Calculated properties

Q: What does PBEsol give for Ni8Zn (I4/mmm) (-2% uniaxial strain along [110])?
A: The magnetic moment is 0.40 μB per atom.